Calculations on CaZnAsCl [R3̄m, #166] with r2SCAN+rVV10 yield a Zn–As nearest-neighbor distance of 2.50 Å and a Ca–Cl nearest-neighbor distance of 2.74 Å.

With r2SCAN+rVV10, we obtain for BSe (boron monoselenide) [P3̄m1, #164] a shortest B–B distance of 1.68 Å and a B–Se nearest-neighbor distance of 2.09 Å.

Calculations on HgCdAsBr [Pmma] with r2SCAN+rVV10 yield a Hg–As nearest-neighbor distance of 2.50 Å, a Cd–As nearest-neighbor distance of 2.59 Å and a Cd–Br nearest-neighbor distance of 2.71 Å.

Calculations on Ba₂BiCoO₆ [I4/mmm, #139] with r²SCAN yield a Co–O nearest-neighbor distance of 1.84 Å, a Bi–O nearest-neighbor distance of 2.09 Å and a Ba–O nearest-neighbor distance of 2.91 Å.

With r²SCAN, we obtain for InSiO₃ [P3̄1m, #162] a Si–O nearest-neighbor distance of 1.78 Å and an In–O nearest-neighbor distance of 2.10 Å.

Calculations on ZnNi₂Te₃ [P2₁/m, #11] with r2SCAN+rVV10 yield a Zn–Ni nearest-neighbor distance of 2.49 Å and a Ni–Te nearest-neighbor distance of 2.52 Å.

With r²SCAN, we obtain for B19 MoIr [Pmma] a Mo–Ir nearest-neighbor distance of 2.71 Å.

Calculations on MgBeSn₂As₄ [I4̄, #82] with r2SCAN+rVV10 yield a Be–As nearest-neighbor distance of 2.28 Å, a Mg–As nearest-neighbor distance of 2.57 Å and a Sn–As nearest-neighbor distance of 2.61 Å.

Calculations on SbOF3 [Immm] with r2SCAN+rVV10 yield a Sb–F nearest-neighbor distance of 1.87 Å and a Sb–O nearest-neighbor distance of 1.87 Å.

Calculations on Hf2InC MAX phase [P63/mmc] with r²SCAN yield a Hf–C nearest-neighbor distance of 2.27 Å and a Hf–In nearest-neighbor distance of 3.13 Å.

With r2SCAN+rVV10, we obtain for Th₈Tc₃Te₄S [R3̄m, #166] a Th–Tc nearest-neighbor distance of 2.82 Å, a Th–S nearest-neighbor distance of 2.98 Å and a Th–Te nearest-neighbor distance of 3.22 Å.

Calculations on Bi2OSCl2 [Pmc21] with r2SCAN+rVV10 yield a Bi–O nearest-neighbor distance of 2.18 Å, a Bi–S nearest-neighbor distance of 2.64 Å and a Bi–Cl nearest-neighbor distance of 2.82 Å.

With r2SCAN+rVV10, we obtain for β-vanadium(V) oxide a V–O nearest-neighbor distance of 1.56 Å.

Calculations on Ba₂NF [R3̄m, #166] with r²SCAN yield a Ba–N nearest-neighbor distance of 2.75 Å and a Ba–F nearest-neighbor distance of 2.94 Å.

Calculations on wurtzite boron phosphide [P6₃mc, #186] with r²SCAN yield a B–P nearest-neighbor distance of 1.96 Å.

With r2SCAN+rVV10, we obtain for β-platinum(II) iodide [P2₁/c, #14] a Pt–I nearest-neighbor distance of 2.60 Å.

With r2SCAN+rVV10, we obtain for BaSr₃Ni [Pmn2₁, #31] a Ba–Ni nearest-neighbor distance of 2.93 Å and a Sr–Ni nearest-neighbor distance of 2.93 Å.

With r2SCAN+rVV10, we obtain for CdZnSe₂ [Pmn2₁, #31] a Zn–Se nearest-neighbor distance of 2.44 Å and a Cd–Se nearest-neighbor distance of 2.62 Å.

With r2SCAN+rVV10, we obtain for BiCO3 [R-3m] a C–O nearest-neighbor distance of 1.28 Å and a Bi–O nearest-neighbor distance of 2.53 Å.

With r2SCAN+rVV10, we obtain for LiTlCl₄ [C2/m, #12] a Tl–Cl nearest-neighbor distance of 2.48 Å and a Li–Cl nearest-neighbor distance of 2.54 Å.

Calculations on NiAs-type iron monoantimonide with r²SCAN yield a shortest Fe–Fe distance of 2.55 Å and a Fe–Sb nearest-neighbor distance of 2.68 Å.

With r2SCAN+rVV10, we obtain for Sr2NiPd [R3m] a Ni–Pd nearest-neighbor distance of 2.45 Å, a Sr–Ni nearest-neighbor distance of 3.15 Å and a Sr–Pd nearest-neighbor distance of 3.15 Å.

Calculations on Ag₂MgGeS₄ [Pmn2₁, #31] with r²SCAN yield a Ge–S nearest-neighbor distance of 2.22 Å, a Mg–S nearest-neighbor distance of 2.43 Å and an Ag–S nearest-neighbor distance of 2.52 Å.

Calculations on BaCaNiZn [R3m, #160] with r2SCAN+rVV10 yield a Ni–Zn nearest-neighbor distance of 2.44 Å, a Ca–Zn nearest-neighbor distance of 3.02 Å and a Ba–Ni nearest-neighbor distance of 3.28 Å.